DFT results

vdW-DF-C09 predicts that YSc2In2N5 (I4mm) has a formation energy of -1.4 eV/atom.